First-principles data

According to r2SCAN meta-GGA, Ga2PdNi2 [P4/mbm, tetragonal] has an average Ni Bader charge of -0.22 e, an average Pd Bader charge of -0.30 e and an average Ga Bader charge of 0.37 e.
At the r2SCAN+U+rVV10 shifted to the HSE06 gap level, CoYNaCl6 [P-31c, trigonal] shows a refractive index n (λ → ∞) of 1.75, an optical dielectric constant of 3.07, a refractive index at a wavelength of 589 nm of 1.78, a birefringence Δn at long wavelengths of 0.030, a birefringence Δn at 589 nm of 0.032 and an Abbe value of 39.
At the r2SCAN meta-GGA level, SnPtS [Pca21, orthorhombic] shows an elastic modulus c11 of 238 GPa, an elastic modulus c12 of 70.8 GPa, an elastic modulus c13 of 67.9 GPa, an elastic modulus c22 of 248 GPa, an elastic modulus c23 of 66.7 GPa and an elastic modulus c33 of 239 GPa.
According to r2SCAN+rVV10, YLa2K3S6 [C2/m, monoclinic] has a splitting of the top two valence bands of 0.00 eV.
According to r2SCAN+rVV10, IrLa6Se5 [C2/m, monoclinic] has an electronic density of states at the Fermi level N(E_F) of 0.57 per eV per atom.
At the HSE06 hybrid DFT level, MFM-300(In) (C16H8In2O10) shows a calculated smallest direct gap of 4.41 eV and a calculated band-gap energy (incl. SOC) of 4.41 eV.
According to r2SCAN meta-GGA, KAsO2 [Pbcm, orthorhombic] has an average volume of potassium atoms by Bader partitioning of 19.2 Å^3, an average volume of arsenic atoms by Bader partitioning of 19.8 Å^3 and an average volume of oxygen atoms by Bader partitioning of 16.5 Å^3.
According to r2SCAN+rVV10, NO2RuF6 [Cmmm, orthorhombic] has a number of electrons in occupied 4d states per Ru atom of 5.2, a normalized first moment of the occupied Ru 4d projected density of states about the VBM of -4.14 eV, a number of electrons in occupied 2p states per N atom of 2.2, a normalized first moment of the occupied N 2p projected density of states about the VBM of -10.84 eV, a number of electrons in occupied 2p states per O atom of 3.9 and a normalized first moment of the occupied O 2p projected density of states about the VBM of -7.78 eV.
According to r2SCAN meta-GGA, CoRb2Se2 [Ibam, orthorhombic] has a mean-field transition temperature T_MF of 369 K, a paramagnetic Curie temperature θ_p of -355 K, a bandwidth of the spin-wave dispersion of 70 meV and a maximum magnon velocity of 34 km s⁻¹.
According to r2SCAN meta-GGA, Pd2CeGe2 [I4/mmm, tetragonal] has a real part of the dielectric function at 633 nm of -4.7 and an ε″(633 nm) of 11.
At the r2SCAN meta-GGA level, ordered HfAs0.5P0.5 [P63/mmc, hexagonal] shows a hafnium 5d density of states at the Fermi energy per eV per hafnium atom of 0.40, an arsenic 4s density of states at the Fermi energy per eV per arsenic atom of 0.005, an arsenic 4p density of states at the Fermi energy per eV per arsenic atom of 0.039 and a phosphorus 3p density of states at the Fermi energy per eV per phosphorus atom of 0.029.
At the HSE06 hybrid DFT level, Cs5H4Br [C2/m, monoclinic] shows a calculated smallest direct gap of 3.86 eV and a calculated band-gap energy (incl. SOC) of 3.86 eV.